First-principles data

zinc metagermanate ilmenite, (10-11) surface, terminated by O over Ge by r2SCAN → E − E_VBM of occupied surface states 0.25 eV, lowest empty surface level below the bottom of the conduction band 0.11 eV, isotropic part of the surface stress tensor (positive for tension) 1.1 N/m
spinel zinc indate in Fd-3m, no. 227, (100) surface, terminated by a half layer of Zn over In2O4 by r2SCAN → E − E_VBM of occupied surface states 0.28 eV, isotropic part of the surface stress tensor (positive for tension) -0.2 N/m
GdCu3Fe4O12 in Im-3, (100) surface, ending in half a plane of O over half a plane of Fe, half a plane of O and 2 O by r2SCAN+U → E − E_VBM of occupied surface states 0.12 eV, lowest empty surface level below the bottom of the conduction band 0.51 eV, isotropic part of the surface stress tensor (positive for tension) 3.0 N/m
orthorhombic perovskite barium hafnium sulfide, (100) surface, terminated by 2 S over Ba by r2SCAN → E − E_VBM of occupied surface states 0.31 eV, isotropic part of the surface stress tensor (positive for tension) 0.5 N/m
Cs3PuO4(OH)2·3H2O in C2/c, (111) surface, ending in H (out of OH) over O (out of OH), H (out of OH), CsH, H, O (out of OH) and H by r2SCAN → E − E_VBM of occupied surface states 0.18 eV, lowest empty surface level below the bottom of the conduction band 0.18 eV, isotropic part of the surface stress tensor (positive for tension) 0.4 N/m
merwinite (tricalcium magnesium disilicate), (101) surface, terminated by Ca over Ca2O2 by r2SCAN → E − E_VBM of occupied surface states 0.82 eV, lowest empty surface level below the bottom of the conduction band 1.74 eV, isotropic part of the surface stress tensor (positive for tension) 0.5 N/m
KNOF2 in Pnma, no. 62, (210) surface, terminated by F over N by r2SCAN → E − E_VBM of occupied surface states 0.19 eV, isotropic part of the surface stress tensor (positive for tension) 0.1 N/m
scandium gallium oxide (ScGaO3) in P63cm, no. 185, (11-20) surface, terminated by Ga3O5 over O by r2SCAN → E − E_VBM of occupied surface states 0.18 eV, isotropic part of the surface stress tensor (positive for tension) 2.1 N/m
MgAl2O4 (magnesium aluminum oxide) in Cmcm, no. 63, (100) surface, terminated by MgAl2O4 over MgAl2O4 by r2SCAN → E − E_VBM of occupied surface states 0.14 eV, lowest empty surface level below the bottom of the conduction band 2.47 eV, isotropic part of the surface stress tensor (positive for tension) 0.3 N/m
VSiF6 in R-3, (11-20) surface, ending in F over F and F by r2SCAN+U → E − E_VBM of occupied surface states 0.28 eV, lowest empty surface level below the bottom of the conduction band 1.67 eV, isotropic part of the surface stress tensor (positive for tension) 0.4 N/m
strontium tungsten oxide (SrW2O6) in C2/m, no. 12, (111) surface, terminated by 2 O over W by r2SCAN+U → E − E_VBM of occupied surface states 0.24 eV, isotropic part of the surface stress tensor (positive for tension) 1.2 N/m
manganese molybdenum fluoride (MnMo2F12) in P-1, no. 2, (011) surface, terminated by F over F and F by r2SCAN+U+rVV10 → E − E_VBM of occupied surface states 0.57 eV, isotropic part of the surface stress tensor (positive for tension) 0.2 N/m
MnGa2Se4 (manganese selenogallate) in I-4, no. 82, (100) surface, terminated by a half layer of Se over MnGa2 by r2SCAN → E − E_VBM of occupied surface states 0.62 eV, isotropic part of the surface stress tensor (positive for tension) 0.0 N/m
thortveitite-type nickel diarsenate, (010) surface, terminated by Ni over 2 O by r2SCAN+U → E − E_VBM of occupied surface states 0.50 eV, isotropic part of the surface stress tensor (positive for tension) 0.6 N/m
PbCl2-type barium bromochloride in Pnma, no. 62, (100) surface, terminated by Cl over Br by r2SCAN+rVV10 → E − E_VBM of occupied surface states 0.58 eV, isotropic part of the surface stress tensor (positive for tension) 0.4 N/m
Sr2Co(BO3)2 in C2/m, no. 12, (11-2) surface, terminated by O over O and Sr by r2SCAN+U → E − E_VBM of occupied surface states 0.13 eV, isotropic part of the surface stress tensor (positive for tension) 0.8 N/m
C4H4N4O2Zn in P21/c, no. 14, (10-2) surface, terminated by H over O by r2SCAN+rVV10 → E − E_VBM of occupied surface states 0.75 eV, isotropic part of the surface stress tensor (positive for tension) -0.3 N/m
huntite CaMg3(CO3)4, (01-12) surface, terminated by a half layer of O over MgC, a half layer of O and O by r2SCAN → E − E_VBM of occupied surface states 0.39 eV, lowest empty surface level below the bottom of the conduction band 0.19 eV, isotropic part of the surface stress tensor (positive for tension) 1.1 N/m
FeAlO(PO4) in P21/c, no. 14, (010) surface, terminated by O over AlO2 by r2SCAN+U → E − E_VBM of occupied surface states 0.77 eV, isotropic part of the surface stress tensor (positive for tension) 0.1 N/m
Sr2Sc2(B2O5)(BO3)2 in P-1, no. 2, (01-1) surface, terminated by Sr over O by r2SCAN → E − E_VBM of occupied surface states 0.23 eV, lowest empty surface level below the bottom of the conduction band 0.21 eV, isotropic part of the surface stress tensor (positive for tension) 0.0 N/m
Nd3Si2S8Br in C2/c, no. 15, (110) surface, terminated by a half layer of Br over Nd by r2SCAN (remark: 4f levels left out) → E − E_VBM of occupied surface states 0.32 eV, lowest empty surface level below the bottom of the conduction band 0.20 eV, isotropic part of the surface stress tensor (positive for tension) 0.0 N/m
gold rhodium sulfide (AuRhS2) in R-3m, no. 166, (11-20) surface, terminated by AuRhS2 over AuRhS2 by r2SCAN → E − E_VBM of occupied surface states 0.25 eV, lowest empty surface level below the bottom of the conduction band 0.30 eV, isotropic part of the surface stress tensor (positive for tension) 0.5 N/m
TlAl(SO4)2 (aluminum thallium sulfate) in P-3m1, no. 164, (01-12) surface, terminated by O over O, S, 2 O, O, TlAl, O and S by r2SCAN → E − E_VBM of occupied surface states 0.42 eV, isotropic part of the surface stress tensor (positive for tension) 0.2 N/m
silver magnesium vanadium oxide (AgMgVO4) in Pnma, no. 62, (101) surface, terminated by O (out of Ag2VO) over 2 O, Ag2V (out of Ag2VO) and V by r2SCAN → E − E_VBM of occupied surface states 0.21 eV, isotropic part of the surface stress tensor (positive for tension) 0.9 N/m
rubidium chromium fluoride (Rb2CrF5) in Pnma, no. 62, (101) surface, terminated by Rb over 2 F by r2SCAN+U → E − E_VBM of occupied surface states 0.59 eV, lowest empty surface level below the bottom of the conduction band 0.27 eV, isotropic part of the surface stress tensor (positive for tension) 0.0 N/m
CaFe2O4 (monocalcium ferrite) in Pnma, no. 62, (101) surface, terminated by O (out of FeO) over O, Fe (out of FeO) and Ca by r2SCAN+U → E − E_VBM of occupied surface states 1.13 eV, lowest empty surface level below the bottom of the conduction band 0.22 eV, isotropic part of the surface stress tensor (positive for tension) 1.0 N/m
NiNb2O6 in Pbcn, (100) surface, ending in O over Nb by r2SCAN+U → E − E_VBM of occupied surface states 0.80 eV, isotropic part of the surface stress tensor (positive for tension) -0.5 N/m
CaYCuSe2S in Cmcm, no. 63, (001) surface, terminated by a half layer of CaCuS over Se by r2SCAN → E − E_VBM of occupied surface states 0.25 eV, isotropic part of the surface stress tensor (positive for tension) -0.1 N/m
Mg2CdTeSe2 in Cmc21, no. 36, (310) surface, terminated by MgCdTeSe over MgSe by r2SCAN+rVV10 → E − E_VBM of occupied surface states 0.17 eV, isotropic part of the surface stress tensor (positive for tension) 0.1 N/m
strontium gallium oxide (Sr2Ga2O5) in Pbca, no. 61, (100) surface, terminated by a half layer of Sr2O2 over Ga, O, O, O, Ga, SrO, SrO, Ga, O, O, O, Ga, Sr2O2 and Ga by r2SCAN → E − E_VBM of occupied surface states 0.34 eV, isotropic part of the surface stress tensor (positive for tension) -0.2 N/m
stibnite-type bismuth trisulfide, (201) surface, terminated by S over 2 Bi by r2SCAN+rVV10 → E − E_VBM of occupied surface states 0.14 eV, lowest empty surface level below the bottom of the conduction band 0.13 eV, isotropic part of the surface stress tensor (positive for tension) 0.0 N/m
CaSeO4 (calcium selenate) in Cmce, no. 64, (100) surface, terminated by O over CaSeO2 by r2SCAN → E − E_VBM of occupied surface states 0.19 eV, isotropic part of the surface stress tensor (positive for tension) 0.8 N/m